Simulation summary

Task: estimate the r2SCAN + Landauer transport result for Ti at the (10-11)[1-210] symmetric tilt grain boundary in hcp Ru (substituting for Ru, 7.6 solute atoms per nm²) (remark: this method missed its lab check on pure metals' clean boundaries; may not be converged).
Answer: additional specific resistance due to the solute 0.463 fΩ m², resistance–area product (RA) 0.748 fΩ m², 1 − T̄ (T̄ = mean electron transmission probability) 54.9 % and ballistic Landauer conductance per unit area 0.7337 ×10¹⁵ S/m²

Task: estimate the PBEsol + Landauer transport result for S at the Σ5 (001) twist grain boundary in fcc Cu (substituting for Cu, 3.13 solute atoms per nm²) (remark: the same calculation in r2SCAN missed its lab check on pure metals' clean boundaries; the solute changed the boundary's structure; may not be converged).
Answer: additional specific resistance due to the solute 0.497 fΩ m², resistance–area product (RA) 0.657 fΩ m², 1 − T̄ (T̄ = mean electron transmission probability) 42.1 % and ballistic Landauer conductance per unit area 0.6418 ×10¹⁵ S/m²